crystal & space group & case & expt. & method & remark & result \\
\hline
YNi$_2$Si$_2$ & I4/mmm & +1% uniaxial strain along [001] & - & DFT-r2SCAN & - & density of states within about 0.2 eV of the Fermi level 0.601 states/eV per atom \\
TaSe2 & P63/mmc & at 2 GPa & - & optB88-vdW & - & density of states within about 0.2 eV of the Fermi level 0.828 states/eV per atom \\
HgGaSe$_2$Br & P2/m & on the lattice of CdGaSe2Br & - & DFT (LDA) & doubtful & density of states within about 0.2 eV of the Fermi level 0.044 states/eV per atom \\
delta-niobium nitride & - & - & - & DFT-PBEsol & - & density of states within about 0.2 eV of the Fermi level 0.475 states/eV per atom; mean Fermi velocity 8.622 10⁵ m/s \\
PdIrGe & P6$_3$/mmc & - & - & DFT-PBE & - & density of states within about 0.2 eV of the Fermi level 0.538 states/eV per atom \\
Ni2Ge3 & P-3m1 & - & - & WC & - & density of states within about 0.2 eV of the Fermi level 0.549 states/eV per atom \\
MnFePdPt & Pmm2 & - & - & WC & not the ground state & density of states within about 0.2 eV of the Fermi level 0.865 states/eV per atom; mean Fermi velocity 3.345 10⁵ m/s; spin polarisation near the Fermi level -39.91 %; largest spin moment on one atom 3.527 μB \\
W$_2$RuAl$_5$ & P4/mmm & +1.12% shear strain between [100] and [001] & - & DFT (LDA) & - & density of states within about 0.2 eV of the Fermi level 0.547 states/eV per atom; shear stress 1.165 GPa \\
TaAg$_3$ & Pm$\bar{3}$m & - & - & WC & - & density of states within about 0.2 eV of the Fermi level 1.859 states/eV per atom; mean Fermi velocity 2.170 10⁵ m/s \\
LaTiAl4 & P6/mmm & +4.5% uniaxial strain along [11-20] & - & DFT-PBEsol & - & density of states within about 0.2 eV of the Fermi level 0.680 states/eV per atom; energy relative to the unstrained cell 16.31 meV/atom; uniaxial stress, positive in tension 5.753 GPa \\
LaAu$_3$SiAl & P2/m & -1.5% uniaxial strain along [100] & - & r²SCAN+D4 & - & density of states within about 0.2 eV of the Fermi level 0.358 states/eV per atom \\
NbPtS$_4$ & C2/m & at 1.5 GPa & - & PBE+D3(BJ) & - & density of states within about 0.2 eV of the Fermi level 0.622 states/eV per atom \\
SnTiC$_2$ & R$\bar{3}$m & at 6 GPa & - & WC & - & density of states within about 0.2 eV of the Fermi level 0.204 states/eV per atom; mean Fermi velocity 5.166 10⁵ m/s \\
SnCd$_2$Se$_2$Te & P3m1 & - & - & DFT (LDA) & - & density of states within about 0.2 eV of the Fermi level 0.134 states/eV per atom \\
OsPBi & Pmn2$_1$ & - & - & DFT-PBE & doubtful & density of states within about 0.2 eV of the Fermi level 0.147 states/eV per atom \\
ordered W$_{0.5}$Mo$_{0.5}$ & C2/m & +0.5% uniaxial strain along [010] & - & DFT-PBEsol & - & density of states within about 0.2 eV of the Fermi level 0.542 states/eV per atom; energy relative to the unstrained cell 0.425 meV/atom; uniaxial stress, positive in tension 1.823 GPa \\
SnMoSe4 & P3m1 & - & - & vdW-DF-C09 & doubtful & density of states within about 0.2 eV of the Fermi level 0.297 states/eV per atom \\
Pb$_2$FeNbO$_6$ & Amm2 & - & PbFe0.5Nb0.5O3 (alloy, rhombohedral perovskite, R3): ordered moment 0.8 μB (polycrystal, for Fe, 77 K, neutron diffraction) & DFT-PBEsol & - & density of states within about 0.2 eV of the Fermi level 0.257 states/eV per atom; spin polarisation near the Fermi level -59.05 %; largest spin moment on one atom 3.577 μB \\
MoReS$_4$ & - & ultrathin sheet & - & DFT-PBE & doubtful: the average over energy may be far from the value at the Fermi level itself, and can even change the other way & density of states within about 0.2 eV of the Fermi level 0.540 states/eV per atom \\
Zr$_2$VCo$_3$Si$_3$ & Amm2 & on the lattice of Zr2VRu3Si3 & - & DFT-PBE & - & density of states within about 0.2 eV of the Fermi level 0.838 states/eV per atom; spin polarisation near the Fermi level -28.71 %; largest spin moment on one atom 0.448 μB \\
Cu$_5$NiSn$_2$ & Pmm2 & -0.8% uniaxial strain along [010] & - & DFT (LDA) & - & density of states within about 0.2 eV of the Fermi level 0.341 states/eV per atom \\
MoGeSi & Cmmm & - & - & DFT-PBE & - & density of states within about 0.2 eV of the Fermi level 0.146 states/eV per atom \\
Co3Pt2Pd3 & P4mm & - & - & rSCAN & - & density of states within about 0.2 eV of the Fermi level 0.738 states/eV per atom; spin polarisation near the Fermi level -52.95 %; largest spin moment on one atom 2.121 μB \\
cubic lanthanum dihydride & - & - & - & PBE+D3(BJ) & - & density of states within about 0.2 eV of the Fermi level 0.318 states/eV per atom; mean Fermi velocity 5.074 10⁵ m/s \\